Computed values

| Crystal | Space group | Theory | Volume [Å³/atom] |
|---|---|---|---|
| hexagonal BaCsSb | P6_3/mmc, No. 194 | HSE06 | 42.5 |
| tetragonal Nb3Ni4Ta | I4mm, No. 107 | SevenNet-l3i5 (machine-learned potential) | 14.5 |